Relaxed structures from a DFT study of these cases:
- MoO2Cl2 adsorbed on a full inhibitor layer of (dimethylamino)dimethyl(octyl)silane (bound by SiMe2(nOct)(NMe2) + H* → SiC10H23* + C2H7N; 2.8 per nm²) on amorphous SiO2 with 4.1 OH per nm²
- the reaction O-[C10H23Si]* + MoO2Cl2 → O-MoOCl2(O[C10H23Si])* at a full inhibitor layer of (dimethylamino)dimethyl(octyl)silane (bound by SiMe2(nOct)(NMe2) + H* → SiC10H23* + C2H7N; 2.8 per nm²) on amorphous SiO2 with 4.1 OH per nm²
- the reaction O-H* + MoO2Cl2 → O-MoO2Cl* + HCl at a full inhibitor layer of (dimethylamino)dimethyl(octyl)silane (bound by SiMe2(nOct)(NMe2) + H* → SiC10H23* + C2H7N; 2.8 per nm²) on amorphous SiO2 with 4.1 OH per nm²
- MoO2Cl2 adsorbed on a full inhibitor layer of (dimethylamino)dimethyl(octyl)silane (bound by SiMe2(nOct)(NMe2) + H* → SiC10H23* + C2H7N; 2.8 per nm²), less one molecule per cell, on amorphous SiO2 with 4.1 OH per nm²
- the reaction O-H* + MoO2Cl2 → O-MoO2Cl* + HCl at a full inhibitor layer of (dimethylamino)dimethyl(octyl)silane (bound by SiMe2(nOct)(NMe2) + H* → SiC10H23* + C2H7N; 2.8 per nm²), less one molecule per cell, on amorphous SiO2 with 4.1 OH per nm²
- the reaction O-[C10H23Si]* + MoO2Cl2 → O-MoOCl2(O[C10H23Si])* at a full inhibitor layer of (dimethylamino)dimethyl(octyl)silane (bound by SiMe2(nOct)(NMe2) + H* → SiC10H23* + C2H7N; 2.8 per nm²), less one molecule per cell, on amorphous SiO2 with 4.1 OH per nm²

They can include metastable forms and reference structures, such as a clean host or a free molecule. Learned potentials proposed many of the starting structures, and made any amorphous part.

A slab (C40Cl2H100MoO62Si33), relaxed in r2SCAN+rVV10 with the first 34 atoms held:
238
Lattice="12.0481 0 0 -0.1842 12.0409 0 0 0 35" pbc="T T F"
H 6.495 8.504 6
H 1.397 2.37 6.221
H 5.891 4.253 6.189
H 11.44 11.547 6.236
O 0.269 11.591 6.618
O 0.771 2.226 6.933
O 8.161 3.645 7.092
H 10.633 4.226 7.212
Si 6.606 3.958 7.436
Si 6.571 8.685 7.449
Si 0.771 0.764 7.654
O 7.192 10.182 7.743
H 2.94 4.14 7.884
Si 9.444 3.98 8.027
O 5.941 2.668 8.147
O 7.549 7.546 8.092
O 5.076 8.57 8.086
O 2.237 0.405 8.21
O 6.488 5.182 8.481
O 9.145 0.083 8.704
O 11.695 0.874 8.784
O 9.067 5.368 8.81
O 3.884 10.753 8.875
O 9.703 2.679 8.951
Si 7.654 6.183 8.968
Si 7.948 10.878 9.001
Si 3.326 0.06 9.346
Si 10.2 1.178 9.301
Si 4.285 9.267 9.312
O 8.806 9.659 9.647
O 2.968 8.441 9.835
O 6.863 11.426 10.101
O 5.329 9.28 10.562
O 2.308 11.819 10.685
Si 3.005 4.286 9.331
O 3.011 5.881 9.48
O 4.478 1.158 9.66
Si 5.368 2.513 9.673
O 4.372 3.735 9.994
O 1.78 3.577 10.126
O 7.308 6.454 10.522
Si 2.848 7.025 10.575
O 6.529 2.627 10.82
O 10.337 1.097 10.905
Si 9.178 9.461 11.213
O 1.396 6.82 11.269
O 10.669 9.992 11.433
O 11.725 3.264 11.588
O 4.121 7.04 11.597
Si 1.294 3.309 11.653
Si 7.091 11.489 11.705
O 9.042 3.159 11.823
O 8.992 7.957 11.754
Si 4.963 8.408 11.92
Si 10.453 2.338 11.956
Si 7.598 2.434 12.033
Si 7.654 7.059 11.974
Si 1.987 0.298 12.124
O 7.942 0.857 12.064
O 8.15 10.342 12.106
O 1.966 1.928 12.201
O 0.295 11.828 12.309
O 6.396 7.955 12.524
O 1.73 4.59 12.582
Si 1.174 6.113 12.714
Si 11.416 10.591 12.728
O 5.835 11.322 12.711
O 3.962 9.29 12.835
O 7.96 5.912 13.055
O 0.28 9.352 13.231
O 11.699 6.104 13.292
O 2.707 11.631 13.267
O 10.744 1.769 13.431
O 7.085 2.762 13.542
O 1.926 7.16 13.723
O 10.325 11.176 13.788
Si 3.337 10.296 13.944
Si 1.134 8.481 14.292
H 7.829 10.159 14.259
H 4.732 4.814 14.377
Si 5.912 11.303 14.363
Si 10.29 0.621 14.471
Si 8.437 5.778 14.604
H 4.422 7.525 14.57
O 8.742 0.954 14.81
O 9.077 4.307 14.849
Si 11.254 6.522 14.812
O 9.679 6.831 14.833
O 6.178 0.763 14.927
Si 7.38 1.84 14.868
O 2.246 9.499 14.858
O 7.111 10.346 14.874
O 4.511 10.753 14.934
O 0.025 7.855 15.303
Cl 1.404 3.076 15.372
C 4.749 4.726 15.469
C 4.882 7.704 15.541
H 5.595 8.522 15.459
O 7.268 6.125 15.626
H 5.139 3.744 15.72
H 8.812 3.883 15.678
O 11.173 0.632 15.805
H 3.708 4.769 15.803
O 11.696 5.347 15.84
Si 5.696 6.167 16.158
H 4.085 8.023 16.22
H 10.605 9.538 16.188
O 7.335 2.678 16.252
H 9.139 10.356 16.739
H 1.277 10.659 16.891
O 10.717 3.073 17.042
Mo 0.072 3.969 17.034
C 10.195 10.18 16.968
H 1.62 0.344 17.099
H 9.863 7.304 17.211
Si 11.137 11.77 17.191
H 7.649 11.943 17.291
H 4.433 2.13 17.428
C 0.912 11.503 17.488
H 1.443 7.303 17.597
H 5.926 11.874 17.652
Si 6.886 2.174 17.801
H 7.258 7.923 17.764
C 7.052 0.315 17.93
H 10.227 9.623 17.907
C 5.822 6.319 18.021
H 0.508 8.729 17.994
C 5.11 2.602 18.145
H 4.907 3.673 18.148
H 5.665 8.473 18.221
C 9.879 6.996 18.254
H 9.564 0.986 18.364
O 11.953 5.146 18.423
H 6.463 5.525 18.417
H 9.286 6.081 18.357
C 6.405 7.687 18.412
C 0.89 7.793 18.402
Cl 1.478 2.792 18.498
H 4.838 6.176 18.486
H 3.249 10.53 18.501
C 10.543 0.601 18.642
H 9.019 3.132 18.575
H 9.374 7.77 18.832
H 3.39 0.188 18.918
H 7.281 0.024 18.959
H 11.136 1.425 19.039
C 8.008 3.088 18.992
H 7.664 4.129 19.041
Si 11.557 6.681 18.98
C 1.286 11.305 18.958
H 4.851 2.214 19.136
H 1.593 8.027 19.204
C 2.791 11.251 19.189
H 0.821 10.394 19.357
H 10.209 11.914 19.444
H 8.325 9.308 19.498
H 1.065 0.087 19.56
C 6.861 7.767 19.865
H 7.562 6.946 20.067
H 6.795 9.904 20.075
H 1.963 5.613 20.244
C 7.519 9.092 20.213
H 8.472 1.5 20.381
C 8.074 2.52 20.413
H 5.245 11.413 20.384
H 6.009 7.6 20.531
C 3.163 10.919 20.636
H 10.529 9.475 20.682
H 7.068 2.441 20.846
H 9.903 3.564 20.84
C 11.397 6.531 20.833
H 3.262 9.833 20.76
H 11.949 4.465 21.017
H 4.152 6.629 21.009
H 4.456 0.654 21.07
H 10.336 6.355 21.052
C 4.437 11.61 21.098
H 8.583 11.193 21.18
C 8.944 3.371 21.337
C 1.695 5.583 21.309
H 11.637 7.498 21.283
H 10.933 11.07 21.269
H 2.344 11.224 21.3
H 11.784 2.398 21.459
H 8.466 4.351 21.457
C 0.189 5.418 21.464
H 1.893 7.722 21.513
H 2.24 1.964 21.618
C 8.072 9.162 21.633
C 10.436 10.139 21.552
H 2.176 4.684 21.705
H 8.65 8.254 21.85
C 8.955 10.397 21.837
H 9.977 0.862 22.003
H 6.268 5.549 21.969
C 2.261 6.815 22.006
C 3.787 6.833 22.023
H 7.009 0.069 22.319
H 0.585 0.21 22.3
H 4.145 7.837 22.282
H 7.237 9.161 22.342
C 11.65 2.12 22.511
H -0.048 5.343 22.532
H 0.162 9.34 22.538
H 5.216 10.163 22.486
C 4.884 11.209 22.496
C 10.226 1.627 22.744
C 2.084 1.714 22.672
C 9.183 2.746 22.713
H 4.041 4.819 22.772
C 11.16 9.55 22.756
C 0.694 1.128 22.888
H 8.861 10.781 22.857
C 6.182 0.056 23.036
H 2.871 1.021 22.972
C 4.401 5.831 22.994
C 5.924 5.823 22.973
H 1.883 6.857 23.037
H 5.815 1.089 23.088
H 8.228 2.367 23.094
H 11.806 3.039 23.089
H 10.695 8.62 23.093
H 6.294 6.839 23.152
H 4.027 11.242 23.182
H 2.21 2.633 23.252
H 9.502 3.524 23.416
H 11.13 10.255 23.59
H 10.177 1.13 23.72
H 6.203 3.841 23.807
H 0.572 0.835 23.937
C 6.518 4.87 24
H 7.608 4.89 23.986
H 4.054 6.061 24.009
H 6.89 10.641 24.372
C 6.506 11.664 24.403
H 7.495 0.27 24.757
H 6.191 5.131 25.01
H 5.705 11.69 25.146

A slab (C40Cl2H100MoO62Si33), relaxed in r2SCAN+rVV10 with the first 34 atoms held:
238
Lattice="12.0481 0 0 -0.1842 12.0409 0 0 0 35" pbc="T T F"
H 6.495 8.504 6
H 1.397 2.37 6.221
H 5.891 4.253 6.189
H 11.44 11.547 6.236
O 0.269 11.591 6.618
O 0.771 2.226 6.933
O 8.161 3.645 7.092
H 10.633 4.226 7.212
Si 6.606 3.958 7.436
Si 6.571 8.685 7.449
Si 0.771 0.764 7.654
O 7.192 10.182 7.743
H 2.94 4.14 7.884
Si 9.444 3.98 8.027
O 5.941 2.668 8.147
O 7.549 7.546 8.092
O 5.076 8.57 8.086
O 2.237 0.405 8.21
O 6.488 5.182 8.481
O 9.145 0.083 8.704
O 11.695 0.874 8.784
O 9.067 5.368 8.81
O 3.884 10.753 8.875
O 9.703 2.679 8.951
Si 7.654 6.183 8.968
Si 7.948 10.878 9.001
Si 3.326 0.06 9.346
Si 10.2 1.178 9.301
Si 4.285 9.267 9.312
O 8.806 9.659 9.647
O 2.968 8.441 9.835
O 6.863 11.426 10.101
O 5.329 9.28 10.562
O 2.308 11.819 10.685
Si 3.006 4.286 9.33
O 3.01 5.881 9.48
O 4.479 1.158 9.661
Si 5.369 2.513 9.675
O 4.373 3.735 9.993
O 1.78 3.576 10.123
O 7.307 6.452 10.523
Si 2.847 7.025 10.575
O 6.526 2.628 10.829
O 10.337 1.097 10.905
Si 9.179 9.46 11.212
O 1.396 6.821 11.272
O 10.671 9.991 11.426
O 11.727 3.263 11.587
O 4.12 7.041 11.597
Si 1.296 3.311 11.651
Si 7.093 11.487 11.705
O 9.045 3.16 11.822
O 8.99 7.956 11.75
Si 4.962 8.409 11.92
Si 10.456 2.337 11.955
Si 7.603 2.434 12.037
Si 7.651 7.06 11.976
Si 1.987 0.302 12.122
O 7.942 0.855 12.065
O 8.153 10.342 12.106
O 1.967 1.93 12.199
O 0.297 11.829 12.305
O 6.394 7.959 12.525
O 1.736 4.591 12.577
Si 1.18 6.113 12.718
Si 11.423 10.586 12.72
O 5.837 11.313 12.71
O 3.964 9.287 12.843
O 7.953 5.922 13.067
O 0.29 9.343 13.21
O 11.709 6.097 13.302
O 2.71 11.637 13.261
O 10.74 1.769 13.432
O 7.114 2.756 13.557
O 1.936 7.162 13.723
O 10.339 11.168 13.788
Si 3.333 10.303 13.942
Si 1.139 8.483 14.284
H 7.804 10.102 14.258
H 4.72 4.934 14.426
Si 5.913 11.289 14.362
Si 10.306 0.611 14.472
Si 8.399 5.87 14.634
H 4.375 7.68 14.717
O 8.756 0.928 14.819
Si 11.25 6.536 14.813
O 9.684 6.878 14.803
O 6.191 0.747 14.928
Si 7.398 1.813 14.871
O 2.238 9.513 14.853
O 7.097 10.319 14.877
O 4.504 10.763 14.933
O 8.978 4.408 15.011
O 0.032 7.864 15.297
Cl 1.421 3.137 15.389
C 4.813 4.79 15.508
O 7.222 6.358 15.592
H 5.307 3.837 15.678
H 8.522 3.93 15.722
C 4.743 7.769 15.738
O 11.202 0.632 15.796
H 5.356 8.665 15.819
H 3.798 4.715 15.907
O 11.66 5.366 15.859
Si 5.69 6.265 16.221
H 10.649 9.537 16.199
O 7.345 2.657 16.255
H 3.871 7.901 16.386
H 9.177 10.364 16.715
H 1.319 10.693 16.883
O 10.729 3.048 17.033
Mo 0.052 3.986 17.047
C 10.228 10.188 16.965
H 1.64 0.378 17.113
H 9.857 7.348 17.174
Si 11.166 11.778 17.189
H 7.651 11.927 17.285
H 4.448 2.145 17.406
H 1.41 7.27 17.536
C 0.942 11.525 17.49
H 5.931 11.856 17.664
Si 6.895 2.155 17.81
H 7.229 8.04 17.844
C 7.059 0.296 17.933
H 10.242 9.641 17.91
H 0.538 8.726 17.968
C 5.123 2.608 18.131
H 4.944 3.683 18.121
C 5.911 6.337 18.08
C 9.86 7.04 18.217
H 9.262 6.127 18.311
H 9.584 0.987 18.354
O 11.877 5.144 18.448
H 6.629 5.575 18.397
C 0.891 7.77 18.358
H 5.622 8.465 18.382
Cl 1.482 2.839 18.517
C 6.418 7.722 18.512
H 3.298 10.59 18.498
C 10.561 0.601 18.638
H 9.029 3.12 18.564
H 4.97 6.099 18.593
H 9.353 7.817 18.789
H 3.397 0.244 18.929
H 7.301 0.003 18.958
H 11.15 1.424 19.046
C 8.022 3.072 18.989
H 7.673 4.111 19.037
Si 11.529 6.706 18.957
C 1.317 11.314 18.958
H 4.839 2.236 19.121
H 1.618 7.968 19.149
C 2.822 11.294 19.192
H 0.874 10.387 19.343
H 10.222 11.908 19.433
H 1.076 0.078 19.57
H 8.346 9.351 19.586
C 6.92 7.776 19.951
H 7.651 6.972 20.111
H 6.81 9.91 20.186
H 1.905 5.62 20.26
C 7.553 9.112 20.308
H 8.514 1.503 20.391
C 8.101 2.518 20.415
H 5.282 11.463 20.384
H 6.095 7.569 20.639
C 3.201 10.96 20.635
H 10.548 9.55 20.715
H 9.915 3.594 20.814
C 11.366 6.629 20.814
H 3.307 9.874 20.756
H 7.098 2.429 20.854
H 10.302 6.488 21.041
H 4.13 6.613 20.978
H 4.486 0.701 21.065
H 11.863 4.561 21.086
C 4.473 11.658 21.097
H 11.63 7.607 21.224
C 8.964 3.394 21.322
C 1.64 5.639 21.327
H 10.941 11.143 21.313
H 8.588 11.227 21.276
H 2.383 11.258 21.303
H 11.815 2.452 21.435
H 8.472 4.369 21.43
C 0.131 5.523 21.491
H 1.903 7.777 21.457
H 2.275 2.021 21.569
C 10.465 10.201 21.596
C 8.121 9.184 21.722
H 2.095 4.74 21.753
H 6.194 5.441 21.941
H 8.716 8.285 21.928
C 8.987 10.432 21.918
H 10.022 0.907 22.022
C 3.773 6.849 21.989
C 2.247 6.877 21.978
H 4.161 7.847 22.225
H 7.034 0.147 22.342
H 0.629 0.273 22.288
H 7.295 9.168 22.441
C 11.694 2.183 22.49
H 0.226 9.416 22.527
H 5.267 10.222 22.488
C 4.918 11.262 22.497
C 2.13 1.782 22.627
H 11.942 5.5 22.562
C 10.274 1.687 22.746
C 9.222 2.797 22.706
H 3.948 4.85 22.795
C 11.227 9.609 22.774
H 2.921 1.092 22.927
C 0.744 1.197 22.865
C 5.878 5.765 22.94
H 8.909 10.807 22.943
C 6.197 0.127 23.047
C 4.358 5.849 22.98
H 1.876 6.965 23.008
H 5.816 1.155 23.087
H 8.274 2.417 23.105
H 11.853 3.108 23.058
H 6.304 6.766 23.08
H 10.785 8.667 23.111
H 2.261 2.706 23.196
H 4.056 11.281 23.177
H 9.543 3.591 23.39
H 11.209 10.304 23.617
H 10.239 1.206 23.731
H 6.066 3.8 23.837
H 0.634 0.915 23.919
C 6.437 4.817 23.991
H 7.526 4.778 23.963
H 4.039 6.126 23.993
H 6.902 10.73 24.405
C 6.507 11.75 24.424
H 7.485 0.367 24.784
H 6.138 5.127 24.995
H 5.696 11.774 25.155

A slab (C30Cl2H78MoO62Si32), relaxed in r2SCAN+rVV10 with the first 34 atoms held:
205
Lattice="12.0481 0 0 -0.1842 12.0409 0 0 0 32.5" pbc="T T F"
H 6.495 8.504 6
H 1.397 2.37 6.221
H 5.891 4.253 6.189
H 11.44 11.547 6.236
O 0.269 11.591 6.618
O 0.771 2.226 6.933
O 8.161 3.645 7.092
H 10.633 4.226 7.212
Si 6.606 3.958 7.436
Si 6.571 8.685 7.449
Si 0.771 0.764 7.654
O 7.192 10.182 7.744
H 2.94 4.14 7.884
Si 9.444 3.98 8.027
O 5.941 2.668 8.148
O 7.549 7.546 8.092
O 5.076 8.57 8.086
O 2.237 0.405 8.21
O 6.488 5.182 8.481
O 9.145 0.083 8.704
O 11.695 0.874 8.784
O 9.067 5.368 8.81
O 3.884 10.753 8.875
O 9.703 2.679 8.951
Si 7.654 6.183 8.968
Si 7.948 10.878 9.001
Si 3.326 0.06 9.347
Si 10.2 1.178 9.301
Si 4.285 9.267 9.312
O 8.806 9.659 9.647
O 2.968 8.441 9.835
O 6.863 11.426 10.101
O 5.329 9.28 10.562
O 2.308 11.819 10.685
Si 3.005 4.291 9.332
O 3.001 5.886 9.474
O 4.475 1.162 9.663
Si 5.367 2.516 9.671
O 4.375 3.74 9.991
O 1.789 3.591 10.15
O 7.296 6.433 10.525
Si 2.848 7.024 10.577
O 6.536 2.643 10.809
O 10.332 1.084 10.909
Si 9.196 9.464 11.211
O 1.403 6.811 11.287
O 10.694 9.964 11.46
O 11.725 3.248 11.583
O 4.132 7.032 11.583
Si 1.291 3.31 11.669
O 8.993 7.949 11.716
Si 7.099 11.47 11.712
O 9.056 3.148 11.83
Si 4.96 8.406 11.913
Si 10.462 2.317 11.965
Si 7.6 2.441 12.022
Si 7.647 7.077 11.954
Si 1.986 0.294 12.123
O 7.906 0.86 12.078
O 8.186 10.357 12.089
O 1.96 1.925 12.217
O 0.302 11.81 12.307
O 6.402 7.984 12.509
O 1.688 4.584 12.628
Si 1.165 6.125 12.741
O 5.846 11.256 12.714
Si 11.423 10.581 12.759
O 3.96 9.254 12.855
O 7.943 5.976 13.097
O 11.697 6.155 13.334
O 0.274 9.345 13.302
O 2.707 11.621 13.26
O 10.764 1.781 13.458
O 7.109 2.808 13.532
O 1.946 7.157 13.741
O 10.358 11.205 13.815
Si 3.339 10.291 13.936
Si 1.159 8.472 14.339
Si 5.928 11.264 14.368
Si 10.289 0.63 14.507
Si 8.286 6.262 14.66
O 9.675 7.103 14.74
O 8.747 1.01 14.807
Si 7.364 1.837 14.829
Si 11.203 6.609 14.836
H 7.166 9.429 14.804
O 6.2 0.74 14.874
O 2.283 9.486 14.877
O 7.154 10.386 14.925
O 4.51 10.745 14.921
H 4.255 5.883 15.031
H 0.671 2.873 15.113
H 2.095 3.923 15.226
O 7.106 7.118 15.324
O 0.096 7.828 15.387
H 5.365 4.6 15.532
O 8.545 4.848 15.456
C 1.321 3.415 15.805
H 9.463 4.77 15.774
O 11.106 0.672 15.89
O 11.267 5.362 15.854
C 4.833 5.491 15.875
H 10.121 9.625 15.907
H 4.368 8.617 16.06
O 7.209 2.698 16.212
H 7.631 3.585 16.156
H 1.814 2.667 16.432
Si 5.978 6.806 16.528
H 1.345 11.517 16.546
H 4.124 5.165 16.641
H 8.825 10.516 16.712
C 9.862 10.185 16.805
Si 0.319 4.572 16.855
C 5.067 8.375 16.858
H 2.039 6.338 17.045
H 5.735 9.229 16.992
H 0.747 9.962 17.064
Si 11.004 11.607 17.16
C 0.733 11.03 17.315
Cl 4.432 2.15 17.351
H 8.762 7.331 17.483
H 10.639 2.949 17.556
O 7.125 0.253 17.665
H 9.914 9.496 17.652
C 1.381 5.82 17.754
H 4.481 8.278 17.772
H 7.355 5.279 17.867
H 3.394 10.888 17.949
C 6.951 6.281 18.027
C 11.31 3.649 18.06
H 0.745 6.597 18.197
Mo 6.41 1.615 18.343
H 2.788 4.305 18.415
C 8.1 7.24 18.353
H 7.712 8.251 18.53
H 2.607 9.444 18.546
H 9.646 0.856 18.604
C 10.596 0.339 18.747
H 11.93 3.067 18.743
H 10.706 4.331 18.663
C 1.401 11.211 18.683
C 2.218 5.138 18.846
H 3.811 6.58 18.82
C 2.752 10.513 18.758
H 1.718 0.239 18.896
H 6.277 6.194 18.888
H 10.752 7.745 18.898
Cl 7.964 3.086 19.137
H 11.299 1.034 19.203
H 5.426 10.524 19.227
H 9.277 5.775 19.393
H 0.752 10.825 19.479
H 10.237 11.572 19.465
H 1.552 4.686 19.59
C 3.19 6.068 19.563
C 8.933 6.804 19.552
O 5.827 1.076 19.819
C 10.132 7.706 19.805
H 4.81 9.006 19.842
H 4.731 4.634 19.985
H 9.783 8.733 19.976
H 2.631 6.856 20.082
C 4.875 10.078 20.064
C 3.473 10.674 20.091
H 0.713 8.261 20.286
H 7.555 10.513 20.315
H 3.545 11.74 20.339
H 8.3 6.769 20.448
C 4.094 5.333 20.545
H 5.451 6.999 20.725
H 11.352 6.241 20.804
H 7.218 8.866 20.804
H 2.881 10.21 20.891
C 10.992 7.264 20.98
C 7.152 9.909 21.138
H 3.486 4.71 21.212
C 0.138 8.182 21.218
C 5.685 10.272 21.339
H 6.701 4.991 21.446
C 4.972 6.259 21.378
H 11.824 9.195 21.435
H 5.613 11.316 21.661
H 10.367 7.217 21.88
H 1.427 6.716 22.124
H 4.341 6.837 22.066
H 5.263 9.663 22.148
C 6.053 5.52 22.156
H 9.039 9.794 22.22
C 1.061 7.726 22.345
H 7.29 7.256 22.404
H 1.945 8.372 22.363
C 8.004 10.105 22.384
H 8.016 11.155 22.686
H 5.596 4.744 22.782
H 8.727 5.27 22.937
C 6.905 6.438 23.023
H 7.614 9.526 23.224
C 8.068 5.716 23.687
C 0.399 7.738 23.718
H 6.273 6.911 23.783
H 11.628 7.02 23.779
H -0.01 8.727 23.944
H 7.715 4.909 24.333
H 8.668 6.394 24.298
H 1.113 7.487 24.504

A slab (C30Cl2H78MoO62Si32), relaxed in r2SCAN+rVV10 with the first 34 atoms held:
205
Lattice="12.0481 0 0 -0.1842 12.0409 0 0 0 32.5" pbc="T T F"
H 6.495 8.504 6
H 1.397 2.37 6.221
H 5.891 4.253 6.189
H 11.44 11.547 6.236
O 0.269 11.591 6.618
O 0.771 2.226 6.933
O 8.161 3.645 7.092
H 10.633 4.226 7.212
Si 6.606 3.958 7.436
Si 6.571 8.685 7.449
Si 0.771 0.764 7.654
O 7.192 10.182 7.744
H 2.94 4.14 7.884
Si 9.444 3.98 8.027
O 5.941 2.668 8.148
O 7.549 7.546 8.092
O 5.076 8.57 8.086
O 2.237 0.405 8.21
O 6.488 5.182 8.481
O 9.145 0.083 8.704
O 11.695 0.874 8.784
O 9.067 5.368 8.81
O 3.884 10.753 8.875
O 9.703 2.679 8.951
Si 7.654 6.183 8.968
Si 7.948 10.878 9.001
Si 3.326 0.06 9.347
Si 10.2 1.178 9.301
Si 4.285 9.267 9.312
O 8.806 9.659 9.647
O 2.968 8.441 9.835
O 6.863 11.426 10.101
O 5.329 9.28 10.562
O 2.308 11.819 10.685
Si 3.019 4.298 9.333
O 3.047 5.895 9.462
O 4.475 1.159 9.659
Si 5.369 2.51 9.668
O 4.381 3.735 9.994
O 1.799 3.628 10.167
O 7.296 6.466 10.512
Si 2.866 7.022 10.572
O 6.541 2.619 10.797
O 10.345 1.088 10.903
Si 9.175 9.462 11.216
O 1.42 6.795 11.265
O 10.665 9.994 11.448
O 11.725 3.259 11.563
O 4.131 7.042 11.598
Si 1.29 3.323 11.678
Si 7.093 11.495 11.708
O 9.052 3.159 11.797
O 8.993 7.954 11.75
Si 10.458 2.336 11.943
Si 4.974 8.407 11.923
O 7.969 0.857 12.04
Si 7.61 2.43 12.006
Si 7.654 7.058 11.964
Si 1.991 0.305 12.124
O 8.143 10.339 12.107
O 1.972 1.939 12.216
O 0.29 11.856 12.294
O 6.405 7.953 12.527
O 1.65 4.589 12.663
Si 1.136 6.138 12.72
Si 11.427 10.611 12.726
O 5.843 11.364 12.728
O 3.995 9.276 12.872
O 7.946 5.88 13.012
O 11.64 6.232 13.224
O 0.33 9.396 13.215
O 2.701 11.617 13.264
O 10.765 1.791 13.429
O 7.083 2.763 13.501
O 1.899 7.163 13.745
O 10.349 11.193 13.803
Si 3.352 10.298 13.958
H 4.801 4.847 14.217
Si 1.131 8.505 14.301
H 7.856 10.202 14.291
Si 5.927 11.333 14.385
Si 10.298 0.642 14.47
Si 8.482 5.696 14.53
O 9.199 4.235 14.696
O 8.749 0.972 14.786
Si 11.209 6.595 14.772
O 9.617 6.842 14.821
Si 7.396 1.879 14.857
H 5.119 7.911 14.885
O 2.272 9.489 14.877
O 7.104 10.344 14.876
O 4.52 10.778 14.943
O 6.212 0.785 14.973
H 10.105 4.244 15.039
C 4.618 4.791 15.295
O -0.031 7.924 15.285
H 3.58 5.09 15.461
H 4.734 3.751 15.606
O 7.294 5.795 15.58
O 11.595 5.321 15.678
O 11.172 0.683 15.816
H 1.934 3.602 15.898
C 5.21 7.699 15.952
O 7.308 2.775 16.194
H 7.827 3.586 16.159
Si 5.759 5.945 16.204
H 4.231 7.882 16.404
H 5.915 8.425 16.362
H 9.916 9.731 16.373
H 2.171 0.356 16.5
H 0.663 2.558 16.529
C 1.294 3.419 16.767
H 0.792 10.235 16.75
H 2.038 6.581 16.909
H 8.694 10.885 16.915
Si 0.264 4.913 17.137
C 9.688 10.485 17.132
H 4.689 0.746 17.202
Si 10.993 11.812 17.221
H 3.424 10.563 17.433
C 0.62 11.033 17.478
C 1.804 11.999 17.506
H 1.938 3.147 17.606
C 1.286 6.377 17.685
H 0.64 7.263 17.706
H 10.252 3.79 17.892
C 5.965 5.559 18.02
H 1.733 0.828 18.124
H 6.372 4.545 18.12
H 7.81 6.677 18.134
H 9.632 9.971 18.097
C 3.091 11.398 18.062
C 4.376 0.401 18.194
C 10.892 4.582 18.292
H 9.839 1.445 18.42
H 10.281 5.481 18.408
H 5.976 11.238 18.422
H 6.92 1.572 18.508
H 4.989 5.536 18.519
H 0.551 10.525 18.451
C 10.798 0.955 18.601
H 3.953 1.286 18.691
H 11.56 1.731 18.703
C 6.883 6.576 18.71
H 3.577 7.621 18.668
H 6.411 7.567 18.687
H 2.647 5.358 19.027
C 1.982 6.229 19.039
C 5.405 11.982 18.995
H 2.878 10.973 19.053
H 11.221 4.263 19.283
H 9.44 7.667 19.307
H 2.141 8.35 19.349
C 6.489 1.104 19.401
C 2.788 7.467 19.414
H 11.665 8.827 19.549
H 10.723 0.434 19.559
H 1.235 6.032 19.82
H 8.306 0.049 19.884
H 5.866 1.878 19.867
H 5.061 11.467 19.902
H 8.723 2.565 20.105
O 1.385 2.98 20.216
H 7.779 5.291 20.191
C 7.215 6.232 20.159
O 4.018 3.562 20.316
H 5.06 8.697 20.346
C 7.597 0.727 20.375
C 9.428 7.515 20.393
H 9.991 6.592 20.58
C 11.608 8.786 20.644
H 6.279 6.042 20.695
C 3.414 7.392 20.799
H 7.455 8.28 20.763
H 9.626 9.62 20.803
C 8.324 1.952 20.917
H 4.017 6.479 20.877
C 7.995 7.332 20.879
H 0.076 7.864 20.934
H 1.327 10.022 20.929
H 11.861 10.924 20.94
H 3.679 9.513 21.041
C 4.284 8.601 21.116
C 10.144 8.685 21.056
H 7.165 0.163 21.21
Mo 2.743 2.931 21.202
C 0.282 9.984 21.244
H 7.635 2.579 21.49
H 9.156 1.682 21.57
H 2.623 7.3 21.554
Cl 3.186 0.802 21.768
H 8.016 7.125 21.955
H 6.501 9.928 21.968
H 10.078 8.589 22.147
H 0.265 9.946 22.336
H 5.57 7.648 22.55
C 4.942 8.545 22.487
C 5.79 9.776 22.787
H 5.147 10.665 22.794
Cl 2.409 4.213 23.018
H 4.173 8.432 23.261
H 7.219 8.811 24.095
C 6.545 9.671 24.104
H 7.145 10.562 24.297
H 5.858 9.543 24.944
